Calculated properties

Formula	Space group	Functional	Bulk modulus [GPa]
B2CZr	R-3m	DFT (r2SCAN)	210
Rb2SrZn2S4	C2/m	DFT (PBEsol)	27